First-principles data

ordered Zr₀.₂₅Ti₀.₇₅O₂ [I4̄2m, #121] | DFT (PBE) | volume 10.6 Å³ per atom
(0001) corundum vanadium sesquioxide surface, 4.7 Å thin film | DFT (PBEsol) | work function 3.25 eV [expt.: V2O3 (R-3c): work function 4.9 eV (photoemission spectroscopy)]
ordered Mg₀.₇₅Zn₀.₂₅Se [R3̄m, #166] | DFT (PBEsol) | energy of formation -1.04 eV per atom
hafnium germanate [Cmmm, #65], gallium replacing germanium (Ga(Ge)), 1 out of 4 | DFT (r2SCAN) (remark: doubtful: it includes the strain energy of another functional's geometry) | substitution energy 1.15 eV
(100) rutile-type osmium dioxide surface, 11.2 Å thin film | DFT (PBEsol) | work function 5.43 eV
BiSb3Se3Te3 [P1], neutral Se vacancy (next to 2 Bi and 4 Sb), 30-atom cell | PBE+D3(BJ) | theoretical gap between filled and empty levels 0.190 eV
(101̄0) ordered Mg₀.₅Zn₀.₅O surface [R3̄m, #166], 3.5 Å thin film | PBEsol+D3 (remark: doubtful: it includes the strain energy of another functional's geometry) | surface energy 2.16 J/m²
BiRbO₃ [Pm3̄m, #221] | revPBE | density of states within about 0.4 eV of the Fermi level 0.389 states/eV per atom
lead tin fluoride [C222₁, #20], indium replacing tin (In(Sn)), 1 out of 4 | DFT (LDA) (remark: doubtful) | net spin moment of the cell 1 μB
InBP₂ [R3m, #160] | DFT (PBE) | lattice constant a 3.681 Å | lattice constant c 18.91 Å
ordered Mg₀.₅Zn₀.₅S₀.₂₅Se₀.₇₅ [P3m1, #156] | hybrid DFT (HSE06) | theoretical widest gap near the Fermi level 2.962 eV | theoretical gap between filled and empty levels 2.962 eV
(112̄0) VGaGe₂ surface [P3m1, #156], 8.2 Å thin film | DFT (PBEsol) | mean distance to the nearest neighbour 2.506 Å | distance between the film's outermost nuclei 7.115 Å | shortest distance between two atoms 2.431 Å